Calculated properties

r2SCAN with spin-orbit coupling run on BeHgSe₂ [I-42d] finished: bandgap computed using r2SCAN with SOC = 1.33 eV